RPBE gives atomic S adsorbed on Ir(111), with a quarter layer of O in fcc hollows (2×2) (coverage 0.98 per nm²) a shortest bond length between an S atom of the adsorbate and an Ir atom of the surface of 2.30 angstrom.